With DFT-r2SCAN, we obtain for Ca2Pd5Zn5 [Pmmm, orthorhombic] a shear modulus of 41.8 GPa, a Young's modulus E of 110 GPa, a ν of 0.32, a volumetric mass density of 7.50 g/cc, a K of 99.6 GPa and a universal elastic anisotropy index of 0.15.
With r2SCAN+rVV10, we obtain for Cl4Cu2KTl [I222, orthorhombic] a conduction-band effective mass along c of 2.1 m₀, an electron effective mass along b of 2.8 m₀ and an electron effective mass me* along the a direction of 3.2 m₀.
Calculations on Fe3Ge2Mn3 [P-6m2, hexagonal] with DFT-r2SCAN yield a reflectivity (450 nm) of 49 %, a reflectivity (550 nm) of 54 %, a reflectivity (633 nm) of 56 % and a reflectivity (650 nm) of 56 %.
Calculations on Ag6Al4Y [P-6m2, hexagonal] with DFT-r2SCAN yield a stiffness coefficient c11 of 135 GPa, a stiffness coefficient c12 of 95.6 GPa, a stiffness coefficient c13 of 65.9 GPa, a stiffness coefficient c33 of 148 GPa and a stiffness coefficient c44 of 37.6 GPa.